Calculations on a neutral Si vacancy in cobalt disilicide (CoSi<sub>2</sub>) [I4/mmm] (-1.2% biaxial strain in the (001) plane, 24-atom supercell) with SCAN yield a density of states within about 0.4 eV of the Fermi level of 0.416 states/eV per atom.